DFT results

| compound | space group | system | theory | remark | result |
|---|---|---|---|---|---|
| wurtzite aluminium nitride | No. 186 | Hf_Al–S_N pair, in its lowest form at each charge | hybrid DFT (HSE06) | not checked against measurements | transition level above the valence band top at a hydrostatic volume change of -1.5% (+1/0) 4.610 eV; transition level above the valence band top at a hydrostatic volume change of +1.5% (+1/0) 4.588 eV; transition level above the valence band top at -2% biaxial strain in the (001) plane (+1/0) 4.668 eV; transition level above the valence band top at +2% biaxial strain in the (001) plane (+1/0) 4.500 eV; transition level above the valence band top at -1% strain under uniaxial stress along [100] in the most favourable orientation (+1/0) 4.633 eV; transition level above the valence band top at +1% strain under uniaxial stress along [100] in the most favourable orientation (+1/0) 4.601 eV |
| beta-trisilicon tetranitride | - | Mg_Si–Si_N pair, in its lowest form at each charge | hybrid DFT (HSE06) | its two charges lie on unlike sites or axes; not checked against measurements | transition level above the valence band top at a hydrostatic volume change of -1.5% (+3/+1) 2.203 eV; transition level above the valence band top at a hydrostatic volume change of +1.5% (+3/+1) 2.171 eV; transition level above the valence band top at -2% biaxial strain in the (001) plane (+3/+1) 2.146 eV; transition level above the valence band top at +2% biaxial strain in the (001) plane (+3/+1) 2.212 eV; transition level above the valence band top at -1% strain under uniaxial stress along [100] in the most favourable orientation (+3/+1) 2.207 eV; transition level above the valence band top at +1% strain under uniaxial stress along [100] in the most favourable orientation (+3/+1) 2.193 eV |
| bixbyite indium sesquioxide | No. 206 | Ga_In–Fᵢ pair, in its lowest form at each charge | hybrid DFT (HSE06) | the supercell may bias an open shell's anisotropy; not checked against measurements | transition level above the valence band top at a hydrostatic volume change of -1.5% (0/-1) 1.165 eV; transition level above the valence band top at a hydrostatic volume change of +1.5% (0/-1) 1.204 eV; transition level above the valence band top at -2% biaxial strain in the (001) plane in the most favourable orientation (0/-1) 1.163 eV; transition level above the valence band top at +2% biaxial strain in the (001) plane in the most favourable orientation (0/-1) 1.234 eV; transition level above the valence band top at -1% strain under uniaxial stress along [110] in the most favourable orientation (0/-1) 1.184 eV; transition level above the valence band top at +1% strain under uniaxial stress along [110] in the most favourable orientation (0/-1) 1.208 eV |
| orthorhombic hafnium dioxide | No. 29 | F_O–Sc_Hf pair, in its lowest form at each charge | hybrid DFT (HSE06) | not checked against measurements | transition level above the valence band top at a hydrostatic volume change of -1.5% (0/-2) 5.699 eV; transition level above the valence band top at a hydrostatic volume change of +1.5% (0/-2) 5.602 eV; transition level above the valence band top at -2% biaxial strain in the (001) plane (0/-2) 5.599 eV; transition level above the valence band top at +2% biaxial strain in the (001) plane (0/-2) 5.631 eV; transition level above the valence band top at -1% strain under uniaxial stress along [100] (0/-2) 5.631 eV; transition level above the valence band top at +1% strain under uniaxial stress along [100] (0/-2) 5.663 eV |
| c-boron nitride | - | Be_B–Vac_N pair, in its lowest form at each charge | hybrid DFT (HSE06) | not checked against measurements | transition level above the valence band top at a hydrostatic volume change of -1.5% (+2/+1) 0.903 eV; transition level above the valence band top at a hydrostatic volume change of +1.5% (+2/+1) 1.108 eV; transition level above the valence band top at -2% biaxial strain in the (001) plane in the most favourable orientation (+2/+1) 0.704 eV; transition level above the valence band top at +2% biaxial strain in the (001) plane in the most favourable orientation (+2/+1) 1.051 eV; transition level above the valence band top at -1% strain under uniaxial stress along [110] in the most favourable orientation (+2/+1) 0.912 eV; transition level above the valence band top at +1% strain under uniaxial stress along [110] in the most favourable orientation (+2/+1) 1.024 eV |
| alpha-aluminium oxide | - | Si_Al–Si_Al pair, in its lowest form at each charge | hybrid DFT (HSE06) | the pair may not be bound; not checked against measurements | transition level above the valence band top at a hydrostatic volume change of -1.5% (+2/-2) 6.608 eV; transition level above the valence band top at a hydrostatic volume change of +1.5% (+2/-2) 6.299 eV; transition level above the valence band top at -2% biaxial strain in the (001) plane (+2/-2) 6.741 eV; transition level above the valence band top at +2% biaxial strain in the (001) plane (+2/-2) 5.943 eV; transition level above the valence band top at -1% strain under uniaxial stress along [100] in the most favourable orientation (+2/-2) 6.503 eV; transition level above the valence band top at +1% strain under uniaxial stress along [100] in the most favourable orientation (+2/-2) 6.362 eV |
| rhombohedral lanthanum aluminum oxide | - | Sr_La, in its lowest form at each charge | hybrid DFT (HSE06) | rough, as the host's stress is far from linear; the supercell may bias an open shell's anisotropy; not checked against measurements | transition level above the valence band top at a hydrostatic volume change of -1.5% (0/-1) 0.217 eV; transition level above the valence band top at a hydrostatic volume change of +1.5% (0/-1) 0.229 eV; transition level above the valence band top at +2% biaxial strain in the (001) plane (0/-1) 0.224 eV; transition level above the valence band top at -1% strain under uniaxial stress along [100] in the most favourable orientation (0/-1) 0.137 eV; transition level above the valence band top at +1% strain under uniaxial stress along [100] in the most favourable orientation (0/-1) 0.210 eV |
| zinc-blende GaP | F-43m | Cd on Ga's site next to a vacancy of P, in its lowest form at each charge | hybrid DFT (HSE06) | not checked against measurements | transition level above the valence band top at a hydrostatic volume change of -1.5% (0/-1) 1.542 eV; transition level above the valence band top at a hydrostatic volume change of +1.5% (0/-1) 1.592 eV; transition level above the valence band top at -2% biaxial strain in the (001) plane in the most favourable orientation (0/-1) 1.309 eV; transition level above the valence band top at -1% strain under uniaxial stress along [110] in the most favourable orientation (0/-1) 1.491 eV; transition level above the valence band top at +1% strain under uniaxial stress along [110] in the most favourable orientation (0/-1) 1.512 eV |
| elemental silicon-I | - | Te_Si–Te_Si pair, in its lowest form at each charge | hybrid DFT (HSE06) | - | transition level above the valence band top at a hydrostatic volume change of -1.5% (+1/0) 1.034 eV; transition level above the valence band top at a hydrostatic volume change of +1.5% (+1/0) 1.075 eV; transition level above the valence band top at -2% biaxial strain in the (001) plane in the most favourable orientation (+1/0) 0.877 eV; transition level above the valence band top at -1% strain under uniaxial stress along [110] in the most favourable orientation (+1/0) 0.975 eV; transition level above the valence band top at +1% strain under uniaxial stress along [110] in the most favourable orientation (+1/0) 1.031 eV |
| diamond (carbon) | - | Sn_C–Vac_C pair, in its lowest form at each charge | hybrid DFT (HSE06) | - | transition level above the valence band top at a hydrostatic volume change of -1.5% (-1/-2) 3.156 eV; transition level above the valence band top at a hydrostatic volume change of +1.5% (-1/-2) 3.100 eV; transition level above the valence band top at -2% biaxial strain in the (001) plane in the most favourable orientation (-1/-2) 3.119 eV; transition level above the valence band top at +2% biaxial strain in the (001) plane in the most favourable orientation (-1/-2) 2.861 eV; transition level above the valence band top at -1% strain under uniaxial stress along [110] in the most favourable orientation (-1/-2) 3.092 eV; transition level above the valence band top at +1% strain under uniaxial stress along [110] in the most favourable orientation (-1/-2) 3.075 eV |
| 3C-carborundum | - | Al_Si–B_C pair, in its lowest form at each charge | hybrid DFT (HSE06) | not checked against measurements | transition level above the valence band top at a hydrostatic volume change of -1.5% (0/-1) 1.039 eV; transition level above the valence band top at a hydrostatic volume change of +1.5% (0/-1) 1.033 eV; transition level above the valence band top at -2% biaxial strain in the (001) plane in the most favourable orientation (0/-1) 1.004 eV; transition level above the valence band top at +2% biaxial strain in the (001) plane in the most favourable orientation (0/-1) 0.905 eV; transition level above the valence band top at -1% strain under uniaxial stress along [110] in the most favourable orientation (0/-1) 0.997 eV; transition level above the valence band top at +1% strain under uniaxial stress along [110] in the most favourable orientation (0/-1) 1.011 eV |
| ordered Hf₀.₅Zr₀.₅O₂ | No. 7 | Y_Hf–Vac_O pair, an ordered alloy, in its lowest form at each charge | hybrid DFT (HSE06) | the supercell may bias an open shell's anisotropy; not checked against measurements | transition level above the valence band top at a hydrostatic volume change of -1.5% (+1/0) 3.865 eV; transition level above the valence band top at a hydrostatic volume change of +1.5% (+1/0) 3.904 eV; transition level above the valence band top at -2% biaxial strain in the (001) plane (+1/0) 3.888 eV; transition level above the valence band top at +2% biaxial strain in the (001) plane (+1/0) 3.893 eV; transition level above the valence band top at -1% strain under uniaxial stress along [100] (+1/0) 3.869 eV; transition level above the valence band top at +1% strain under uniaxial stress along [100] (+1/0) 3.901 eV |
| wurtzite gallium(III) nitride | - | Mn_Ga–Hᵢ pair, in its lowest form at each charge | hybrid DFT (HSE06) | not checked against measurements | transition level above the valence band top at a hydrostatic volume change of -1.5% (+1/0) 1.153 eV; transition level above the valence band top at a hydrostatic volume change of +1.5% (+1/0) 1.081 eV; transition level above the valence band top at -2% biaxial strain in the (001) plane (+1/0) 1.200 eV; transition level above the valence band top at +2% biaxial strain in the (001) plane (+1/0) 0.890 eV; transition level above the valence band top at -1% strain under uniaxial stress along [100] in the most favourable orientation (+1/0) 1.122 eV; transition level above the valence band top at +1% strain under uniaxial stress along [100] in the most favourable orientation (+1/0) 1.110 eV |
| beta-Ga2O3 | C2/m | Be on Ga's site next to Mg on Ga's site, in its lowest form at each charge | hybrid DFT (HSE06) | the pair may not be bound; the supercell may bias an open shell's anisotropy; not checked against measurements | transition level above the valence band top at a hydrostatic volume change of -1.5% (-1/-2) 1.620 eV; transition level above the valence band top at a hydrostatic volume change of +1.5% (-1/-2) 1.620 eV; transition level above the valence band top at -2% biaxial strain in the (001) plane (-1/-2) 1.538 eV; transition level above the valence band top at +2% biaxial strain in the (001) plane (-1/-2) 1.633 eV; transition level above the valence band top at -1% strain under uniaxial stress along [100] (-1/-2) 1.604 eV; transition level above the valence band top at +1% strain under uniaxial stress along [100] (-1/-2) 1.642 eV |
| alpha-quartz SiO2 | P3221 | Zr on Si's site next to Zr on Si's site, in its lowest form at each charge | hybrid DFT (HSE06) | the pair may not be bound; the supercell may bias an open shell's anisotropy; depends on the cell's size; not checked against measurements | transition level above the valence band top at a hydrostatic volume change of -1.5% (+1/0) 0.666 eV; transition level above the valence band top at a hydrostatic volume change of +1.5% (+1/0) 0.522 eV; transition level above the valence band top at -2% biaxial strain in the (001) plane (+1/0) 0.768 eV; transition level above the valence band top at +2% biaxial strain in the (001) plane (+1/0) 0.400 eV; transition level above the valence band top at -1% strain under uniaxial stress along [100] in the most favourable orientation (+1/0) 0.646 eV; transition level above the valence band top at +1% strain under uniaxial stress along [100] in the most favourable orientation (+1/0) 0.529 eV |
| cubic yttrium(III) oxide | - | Ca_Y–F_O pair, in its lowest form at each charge | hybrid DFT (HSE06) | the supercell may bias an open shell's anisotropy; not checked against measurements | transition level above the valence band top at a hydrostatic volume change of -1.5% (+1/0) 0.339 eV; transition level above the valence band top at a hydrostatic volume change of +1.5% (+1/0) 0.381 eV; transition level above the valence band top at -2% biaxial strain in the (001) plane in the most favourable orientation (+1/0) 0.365 eV; transition level above the valence band top at -1% strain under uniaxial stress along [110] in the most favourable orientation (+1/0) 0.353 eV; transition level above the valence band top at +1% strain under uniaxial stress along [110] in the most favourable orientation (+1/0) 0.367 eV |
| zinc-blende AlAs | F-43m | vacancy of Al next to interstitial H, in its lowest form at each charge | hybrid DFT (HSE06) | the spin is unsure; not checked against measurements | transition level above the valence band top at a hydrostatic volume change of -1.5% (0/-1) 0.669 eV; transition level above the valence band top at a hydrostatic volume change of +1.5% (0/-1) 0.694 eV; transition level above the valence band top at +2% biaxial strain in the (001) plane in the most favourable orientation (0/-1) 0.578 eV; transition level above the valence band top at -1% strain under uniaxial stress along [110] in the most favourable orientation (0/-1) 0.617 eV; transition level above the valence band top at +1% strain under uniaxial stress along [110] in the most favourable orientation (0/-1) 0.654 eV |
| cubic zinc telluride | - | Vac_Te, in its lowest form at each charge | hybrid DFT (HSE06) | not checked against measurements | transition level above the valence band top at a hydrostatic volume change of -1.5% (+2/0) 1.067 eV; transition level above the valence band top at a hydrostatic volume change of +1.5% (+2/0) 1.265 eV; transition level above the valence band top at -2% biaxial strain in the (001) plane in the most favourable orientation (+2/0) 0.942 eV; transition level above the valence band top at +2% biaxial strain in the (001) plane in the most favourable orientation (+2/0) 1.173 eV; transition level above the valence band top at -1% strain under uniaxial stress along [110] in the most favourable orientation (+2/0) 1.063 eV; transition level above the valence band top at +1% strain under uniaxial stress along [110] in the most favourable orientation (+2/0) 1.166 eV |
| A-lanthanum(III) oxide | - | Y_La–Zr_La pair, in its lowest form at each charge | hybrid DFT (HSE06) | its two charges lie on unlike sites or axes; not checked against measurements | transition level above the valence band top at a hydrostatic volume change of -1.5% (+1/-1) 4.777 eV; transition level above the valence band top at a hydrostatic volume change of +1.5% (+1/-1) 4.740 eV; transition level above the valence band top at -2% biaxial strain in the (001) plane (+1/-1) 4.797 eV; transition level above the valence band top at +2% biaxial strain in the (001) plane (+1/-1) 4.624 eV; transition level above the valence band top at -1% strain under uniaxial stress along [100] in the most favourable orientation (+1/-1) 4.718 eV; transition level above the valence band top at +1% strain under uniaxial stress along [100] in the most favourable orientation (+1/-1) 4.708 eV |
| diamond-cubic germanium | - | Ag_Ge, in its lowest form at each charge | hybrid DFT (HSE06) | the spin is unsure; a charge isn't stable at this strain | transition level above the valence band top at a hydrostatic volume change of -1.5% (+1/0) -0.015 eV; transition level above the valence band top at a hydrostatic volume change of +1.5% (+1/0) -0.031 eV; transition level above the valence band top at -2% biaxial strain in the (001) plane in the most favourable orientation (+1/0) 0.212 eV; transition level above the valence band top at +2% biaxial strain in the (001) plane in the most favourable orientation (+1/0) -0.076 eV; transition level above the valence band top at -1% strain under uniaxial stress along [110] in the most favourable orientation (+1/0) -0.015 eV; transition level above the valence band top at +1% strain under uniaxial stress along [110] in the most favourable orientation (+1/0) -0.015 eV |